At the PBEsol level, GaInPoSe2 [Cc, No. 9] shows a mean distance from the Po site to its 2 nearest neighbours of 2.746 Å.